Simulation summary

Q: What does HISS give for V_C + H near the SiO$_2$/4H-SiC interface (polar faces) (4H-SiC(0001) Si-face/SiO$_2$, interface no. 1, 3.8 Å on the semiconductor side) (remark: one site in one model; not checked against measurements)?
A: The energy released on binding a free H atom, with the defect in charge state +2 both before and after is 1.96 eV, the energy released on binding a free H atom, with the defect in charge state +1 both before and after is 2.77 eV, the energy released on binding a free H atom, with the defect in charge state 0 both before and after is 2.49 eV, the energy released on capture of an isolated hydrogen atom from vacuum (E$_F$ − E$_V$ = 0 in 4H-SiC) is 2.92 eV and the energy released on binding a free H atom with the Fermi level in the middle of the 4H-SiC band gap is 2.76 eV.